PET-OMAD-S (machine-learned potential) predicts that TiWN in #8 has a modulus of rigidity (Hill average) of 122.0 GPa, a Young's modulus (Voigt–Reuss–Hill average) of 316.2 GPa, a Poisson's ratio from the Hill-averaged bulk and shear moduli of 0.295, a polycrystalline longitudinal elastic wave velocity vl of 6.055 km/s, a vt (polycrystal) of 3.262 km/s and a Debye temperature ΘD from the average sound velocity of 475.4 K.
PBEsol gives hexagonal-diamond germanium (-2.25% uniaxial strain along [11-20], other dimensions held) an average nearest-neighbor distance of 2.427 Å, a min. Ge–1NN distance of 2.427 Å and a largest Ge–ligand distance in the first coordination shell of 2.457 Å.
r²SCAN gives CdZnTe₂ in #122 a modulus of rigidity (Hill average) of 19.36 GPa, a Young's modulus (Voigt–Reuss–Hill average) of 50.82 GPa, an elastic stiffness c11 of 62.10 GPa, an elastic stiffness c12 of 37.24 GPa and an elastic stiffness c13 of 36.93 GPa.
PBE predicts that orthorhombic tantalum(V) nitride (-1.6% biaxial strain in the (001) plane) has a calculated VBM–CBM gap of 1.13 eV.
PBEsol gives InGaAl₆N₈ in #6 (-1.2% uniaxial strain along [010]) a volume per atom of 11.1 Å3/atom.
HSE06@PBE predicts that MgTe₃ in #113 (-1% biaxial strain in the (001) plane) has a calculated VBM–CBM gap of 0.92 eV.
SevenNet-0 (machine-learned potential) gives cubic cesium thallium trichloride in #225 a volume per atom of 36.2 Å3/atom.
PET-MAD-S 1.6 (machine-learned potential) predicts that an ultrathin sheet of HfSSe (-0.5% biaxial strain in its plane) (remark: without LO-TO splitting) has a top zone-centre optical mode of 306 cm-1.